Y3HfZr2N6 in C2/m by r2SCAN → Fermi-level DOS including spin-orbit effects 0.23 per eV per atom, cohesive energy with SOC 6.82 eV atom⁻¹